[r²SCAN+D3(BJ)] In2Sb2STe5, nanosheet (remark: doubtful): electron affinity = 4.8 eV
[DFT (PBEsol)] Ge2SSe, sheet, +0.5% biaxial strain in its plane: electron affinity = 3.4 eV
[HSE06 hybrid DFT] MoS2 (molybdenum disulphide), nanosheet: electron affinity = 4.0 eV
[PBE+D3] CdSnO2, sheet (remark: doubtful): electron affinity = 2.0 eV
[DFT (PBEsol)] FeCrBr6, nanosheet, -0.8% biaxial strain in its plane (remark: not the ground state): electron affinity = 6.1 eV
[DFT (PBE)] AuBr (gold(I) bromide), nanosheet, -1% biaxial strain in its plane: electron affinity = 3.4 eV
[DFT (PBEsol)] Bi2PbTe4, nanosheet: electron affinity = 4.4 eV
[DFT (PBE)] ordered Cd0.5Zn0.5Br2, nanosheet: electron affinity = 3.5 eV
[HSE06 hybrid DFT] MoTe2 (molybdenum ditelluride), nanosheet, -1% biaxial strain in its plane: electron affinity = 3.5 eV
[HSE06+D3(BJ)] ordered In0.5Ga0.5Se, nanosheet, +1.5% biaxial strain in its plane (remark: doubtful): electron affinity = 4.0 eV
[HSE06 hybrid DFT] Zr2Hf2Se4Te3S, nanosheet, +1% uniaxial strain along a shortest lattice vector (remark: doubtful: the step to a band edge, which was taken from another method's bands, may not hold here): electron affinity = 5.0 eV
[DFT (PBEsol)] YLuCl6, sheet, +0.75% biaxial strain in its plane: electron affinity = 3.2 eV
[HSE06 hybrid DFT] ordered W0.5Mo0.5S2, nanosheet, +0.75% uniaxial strain in its plane, at right angles to a shortest lattice vector: electron affinity = 4.1 eV
[DFT (PBEsol)] BiSbBr6, nanosheet: electron affinity = 4.2 eV
[DFT (PBEsol)] CrGeTe3 (chromium germanium telluride), nanosheet, +2.4% biaxial strain in its plane: electron affinity = 4.7 eV
[HSE06@PBE] SnGeSeTe, sheet, +1.6% uniaxial strain in its plane, at right angles to a shortest lattice vector (remark: doubtful): electron affinity = 3.1 eV
[WC] As2Se3 (arsenic selenide), nanosheet, -2.4% uniaxial strain along a shortest lattice vector: electron affinity = 4.1 eV
[DFT (PBE)] PbSn3S2Se2, nanosheet, +3% biaxial strain in its plane (remark: doubtful): electron affinity = 3.2 eV
[DFT (PBEsol)] GeBi2Te4, nanosheet (remark: doubtful): electron affinity = 4.3 eV
[rSCAN] MoO2Br2, sheet, -0.5% biaxial strain in its plane: electron affinity = 5.8 eV
[r2SCAN meta-GGA] ordered WS1.5Se0.5, nanosheet (remark: doubtful): electron affinity = 3.4 eV
[HSE06@PBE] SnSSe, sheet, +2.25% uniaxial strain in its plane, at right angles to a shortest lattice vector: electron affinity = 5.2 eV
[DFT (PBE)] BiSbSe2Te, nanosheet: electron affinity = 4.6 eV
[r2SCAN meta-GGA] SnS2 (tin disulfide), nanosheet: electron affinity = 5.1 eV
[PBE0@PBE] WSeTe, nanosheet, -1% biaxial strain in its plane (remark: doubtful): electron affinity = 3.3 eV
[DFT-LDA] MoSe2, sheet: electron affinity = 4.0 eV
[DFT (PBEsol)] Sc3SbTe6, sheet (remark: doubtful): electron affinity = 4.9 eV
[PBEsol+SOC] NbGaS2Se2, nanosheet (remark: doubtful): electron affinity = 5.4 eV
[RPBE] InSe (indium monoselenide), nanosheet: electron affinity = 4.6 eV
[HSE06 hybrid DFT] PbSe (lead selenide), nanosheet, +0.5% uniaxial strain in its plane, at right angles to a shortest lattice vector: electron affinity = 3.0 eV
[DFT-LDA] BiSbTe3, sheet: electron affinity = 3.9 eV
[HSE06@PBE] Al4N3Cl3, nanosheet (remark: doubtful): electron affinity = 2.8 eV